Simulation summary

Within SOGGA, monoclinic Sr$_2$Zn$_3$CdGe$_2$Si$_2$ in C2, no. 5 (remark: doubtful: the cell and its end members may not have kept one structure) is found to have a mixing energy relative to SrZn$_2$GeSi and SrCd$_2$GeSi in the I4mm structure of 12.04 meV per atom.
Within DFT-PBEsol, monoclinic Sr$_2$ZnCd$_3$Ge$_2$Si$_2$ in C2, no. 5 (remark: doubtful: the cell and its end members may not have kept one structure) is found to have a mixing energy relative to SrZn$_2$GeSi and SrCd$_2$GeSi in the I4mm structure of 10.91 meV per atom.
monoclinic SrZnCdGeSi in C2, no. 5 was studied in DFT-PBEsol (remark: doubtful: the cell and its end members may not have kept one structure), where its mixing energy relative to SrZn$_2$GeSi and SrCd$_2$GeSi in the I4mm structure equals 25.73 meV per atom.